Simulation summary

With HSE06, we obtain for an O vacancy near the interface of amorphous La2O3 on amorphous SiO2 (4.0 Å into the amorphous La2O3 from interface 2, at a site bonded to 4 La) (remark: one site in one model; the glass itself may hold the carrier; not converged with the cell's size; this method missed its lab check) a vertical transition level relative to the a-La2O3 valence band maximum, q = -1 → -2 of 5.05 eV, a lattice relaxation energy following the vertical -1 → -2 transition of 0.57 eV, a vertical transition level relative to the a-La2O3 valence band maximum, q = -2 → -1 of 3.89 eV, a lattice relaxation energy following the vertical -2 → -1 transition of 0.59 eV and a 1D configuration coordinate offset ΔQ, charge states -1/-2 of 3.5 amu^½ Å.

With HSE06, we obtain for missing O atom near the interface of amorphous La2O3 with amorphous HfO2 (5.7 Å from interface 1 in a-La2O3, coordinated by 4 La) (remark: one site in one model; a metastable level; the glass itself may hold the carrier; the defect moves or rebonds away from this site; a nearby site is lower; a lower state of another sort isn't counted; not converged with the cell's size; a lower structure may be missing; this method missed its lab check; includes rebonding) a vertical transition level relative to the a-La2O3 valence band maximum, q = +2 → +1 of 4.68 eV, a vertical transition level relative to the a-La2O3 valence band maximum, q = +1 → +2 of 2.46 eV and a 1D configuration coordinate offset ΔQ, charge states +2/+1 of 11.4 amu^½ Å.